When the reaction Ge-Se + H2O → Ge-OH + H-Se of one molecule with one Ge-Se bond in vitreous GeSe (at one 2.43 Å bond picked for a low transition state, with the attacked Ge bonded to 2 Se and 2 Ge, and the leaving Se to 2 Ge at an angle of 94° to the bond) is calculated with transition-state theory on r2SCAN+rVV10 (remark: not checked against measurements; a learned potential made the glass; the highest of 2 saddles; no tunnelling or back reaction), the log10 of the attempt frequency in s⁻¹ at 25 °C, including the zero-point energy factor is 14.2, the intrinsic rate constant at 400 °C with the molecule in place at the bond (log10 of the value in s⁻¹) is 8.0, the log10 of the reaction rate per bond in s⁻¹ at 400 °C, in equilibrium with the gas at 1 bar is 2.1, the log10 of the attempt frequency in s⁻¹ at 400 °C, including the zero-point energy factor is 13.1, the intrinsic rate constant at 900 °C with the molecule in place at the bond (log10 of the value in s⁻¹) is 9.8 and the log10 of the reaction rate per bond in s⁻¹ at 900 °C, in equilibrium with the gas at 1 bar is 3.4.
We ran r2SCAN+rVV10 on the reaction 1/2 S2(g) → S(surface) on initially unpassivated, dimerized germanium (100) in the buckled p(2×2) structure, after adsorbing 1.6 sulfur atoms per nm² (1.28 nm² cell) (remark: this method missed its lab check on metals; a rebuilt layer, which a real surface needn't reach) and found that its mean ΔE_rxn from zero up to this coverage is -1.73 eV and its avg. reaction energy, initial coverage 0.8 nm⁻², final coverage as stated is -1.82 eV.
When the gas-phase protolysis Pt(CH3)CpF2 + HF → PtCpF3 + CH4 is calculated with transition-state theory with Eckart tunneling on ωB97M-V//ωB97X-D3(BJ) (remark: this method missed its lab check on rates), the log10 of the high-pressure-limit rate constant (cm³ molecule⁻¹ s⁻¹) at 100 °C is -43.3, the log10 of the high-pressure-limit rate constant (cm³ molecule⁻¹ s⁻¹) at 200 °C is -36.9, the log10 of the high-pressure-limit rate constant (cm³ molecule⁻¹ s⁻¹) at 300 °C is -32.6 and the log10 of the high-pressure-limit rate constant (cm³ molecule⁻¹ s⁻¹) at 400 °C is -29.6.
We ran hybrid DFT (HSE06) on Mg on C's site next to Sn on C's site in C (Fd-3m) (charge -1, spin 1/2, about C1 symmetry, nucleus: Mg with 9 C at 1.82 to 2.07 Å and 1 Sn at 2.30 Å, part of the defect, 1.82 Å from the atom with the most spin) (remark: the isotropic part lacks core polarization) and found that its isotropic part of the ²⁵Mg hyperfine tensor is 3.56 MHz and its axial component b of the ²⁵Mg hyperfine tensor (A_∥ = A_iso + 2b) is -0.34 MHz.
When gaseous RuO(CH3O)F3 is calculated with r2SCAN-D4//ωB97X-D3(BJ), the spin-state energy of the triplet with respect to the singlet is 12.3 kJ/mol.
We ran harmonic transition-state theory on r2SCAN+rVV10//rev-vdW-DF2 on adsorbed CH3NCH splitting into adsorbed CH3N and CH on θ-CuAl2(101) (Al/Cu-terminated) (remark: the same calculation in rev-vdW-DF2 missed its lab check on barriers; a lower path, on which other bonds change too, may exist; a lower minimum than the products' lies just after the saddle) and found that its 300 °C reverse rate constant per site at unit coverages, log10(k/s⁻¹) is -2.9.
We ran r2SCAN+rVV10 on a Sn atom (in C6H18N3Sn; bonded to 3 N, and to O of the surface) of the adsorbed product of the step O-H* + Sn(NMe2)4 → O-Sn(NMe2)3* + HNMe2 on a-SiO2 functionalized with OH at 4.1 groups/nm² (coverage 0.69 per nm²) (remark: one small patch, and a learned potential made the glass; the surface is metastable, as it has a lower form; the product may have lower forms) and found that its shortest Sn–N bond length is 2.00 Å, its maximum Sn–N bond length is 2.06 Å, its tin–oxygen bond distance to the surface is 2.01 Å and its vertical position with respect to the top non-H surface atom prior to adsorption is 0.8 Å.
We ran DFT (r2SCAN) on BAs (F-43m) with 3.12% of the As atoms replaced by O (1.1×10²¹ cm⁻³) (periodic array of neutral dopants, at the undoped r2SCAN lattice, site symmetry mm2, no spin-orbit coupling) (remark: not checked against measurements; another form is close in energy, and other methods may prefer it) and found that its ΔE on doping, lowest split VBM level (majority spin) is -0.200 eV, its spectral weight (SW) of the lowest-energy majority-spin level arising from VBM splitting is 49 %, its shift due to doping of the second-lowest majority-spin level arising from the splitting of the valence band maximum (VBM) is 0.117 eV, its majority-spin spectral weight of the second-lowest VBM sublevel is 25 %, its majority-spin doping shift of the third-lowest VBM split level is 0.756 eV and its spectral weight of the third-lowest level into which the valence band edge splits, majority spin is 12 %.